DFT results

Pca2_1 ZrO2 (001) slab in vacuum (6 cation layers), polar axis along c, 1×2 supercell, positive face with 2 added OH⁻ and negative face with 2 added H⁺, 1 substitutional La on Zr and 1 interstitial H per 53 Å² cell, dopants in the outermost cation plane on the negative side by r²SCAN on r²SCAN+rVV10 geometries (remark: not checked against measurements; sensitive to the arrangement of H) => vacuum-level step change ΔΔE_vac (doped minus undoped, positive minus negative side of the polarisation) 0.38 eV